With RPBE//rev-vdW-DF2, we obtain for the CH3CHCH2/W(110) adsorption system (remark: the same calculation in rev-vdW-DF2 missed its lab check) a binding energy to the surface (negative if bound) of -0.84 eV and a formation energy referenced to gas-phase CH4 and H2 of 2.19 eV.
With CCSD(T)//ωB97X-D3(BJ), we obtain for the gas-phase dissociation AlMe(NCO) → AlMe + NCO (remark: not checked against measurements) a bond dissociation energy D_0 of 3.73 eV.
With r2SCAN-D4//ωB97X-D3(BJ), we obtain for the gas-phase dissociative electron attachment e⁻ + ZrOI → ZrI + O⁻ (remark: not checked against measurements; a ground state's spin is unsure) a 0 K thermochemical threshold energy of 6.33 eV.
With ωB97M-V//ωB97X-D3(BJ), we obtain for the gas-phase dissociation ZnMe(OCH2CF3)⁻ → ZnMe + OCH2CF3⁻ (remark: not checked against measurements) a dissociation energy (T = 0 K) of 1.67 eV.
With PBE0-D3(BJ)//ωB97X-D3(BJ), we obtain for the gas-phase ion-pair formation e⁻ + Ni(CO)2(py) → Ni(CO)(py)⁻ + CO⁺ + e⁻ (py: pyridine) (remark: not checked against measurements; the double hybrid and the other functionals disagree) a 0 K thermochemical threshold energy of 14.56 eV.
Calculations on a neutral K atom interacting with a neutral Au atom in vacuum (lowest-energy state found, with respect to the isolated atoms) with scalar-relativistic Hartree-Fock (remark: not checked against measurements) yield an interaction energy at a separation of 2.2 Å of 1.084 eV and an interaction energy at a separation of 2.4 Å of -0.041 eV.
With PBEsol (partly with r2SCAN force constants) + T-matrix and Boltzmann transport, we obtain for substitutional phosphorus on the nitrogen site in β-Si3N4 [P63/m, no. 176] (1×10²⁰ cm⁻³ neutral defects, P relaxed away from the ideal 6h N position) (remark: the same calculation in r2SCAN missed its lab check; this method makes the pure crystal's conductivity far too high) a defect contribution to the mean phonon scattering rate at 2 THz of 0.63 ns⁻¹, a defect contribution to the mean phonon scattering rate at 3 THz of 8.6 ns⁻¹, a defect contribution to the mean phonon scattering rate at 4 THz of 39 ns⁻¹, a defect contribution to the mean phonon scattering rate at 6 THz of 140 ns⁻¹, a defect contribution to the mean phonon scattering rate at 8 THz of 110 ns⁻¹ and a defect contribution to the mean phonon scattering rate at 12 THz of 99 ns⁻¹.
With B2GP-PLYP-D3(BJ)//ωB97X-D3(BJ), we obtain for gaseous Mo(PMe3)2 (name: bis(trimethylphosphine)molybdenum) (remark: the singlet is spin-contaminated, so the true gap may differ much) a quintet-to-singlet electronic energy change of 0.39 eV.
With HISS, we obtain for nitrogen in an interstitial position in m-HfO2 (overall spin moment 0 μB when the defect charge is +3, 1 μB when it is +2) a ΔQ in the one-dimensional configuration coordinate diagram (+3/+2) of 2.73 amu^½ Å and a largest shift in atomic position between the relaxed +3 and +2 charge states of 0.15 Å.
Calculations on adsorbed PH3 on a bare α-Al2O3 (0001) surface (adsorbed as the whole molecule, 0.73 per square nanometre) with RPA+rSE@PBEsol//r2SCAN+rVV10 (remark: not checked against measurements) yield a ΔE_ads (negative means binding) of -0.95 eV.
Calculations on an extra Mo atom in amorphous Al2O3 (charge +3, mean over cells) with r2SCAN meta-GGA (remark: not checked against measurements; a learned potential made the glass; a lower path may be missing) yield a diffusion barrier for 10 Å of travel starting at the global-minimum site of 4.84 eV.
With ωB97M-V//ωB97X-D3(BJ), we obtain for the gas-phase dissociation TiF4(OH2)⁻ (in loosely held pieces) → TiF3(OH2)⁻ (as loosely held pieces) + F (remark: not checked against measurements; a ground state's spin is unsure) a dissociation energy (T = 0 K) of 6.35 eV.